Computed values

1. low-density amorphous InGaZnO4 (5.53 g/cm³), O atom (neighbours In at 2.07 Å (which has 4 O), Zn at 2.21 Å (5 O), In at 2.27 Å (5 O), In at 2.30 Å (4 O); 2.76 Å from the defect) at an O vacancy (charge +1; the missing O was bonded to 1 In, 1 Ga and 1 Zn; nearest metals In at 2.3 Å, Zn at 2.3 Å, Ga at 2.6 Å, Zn at 3.2 Å and Zn at 3.4 Å): r2SCAN (remark: not checked against measurements; a learned potential made the glass; it may ionize in a larger cell) isotropic component of the ¹⁷O hyperfine tensor -96.0 MHz, ¹⁷O hyperfine tensor eigenvalue closest to zero -83.0 MHz, ¹⁷O hyperfine coupling A_yy (intermediate-magnitude principal value) -83.0 MHz, principal ¹⁷O hyperfine coupling constant of largest magnitude -121 MHz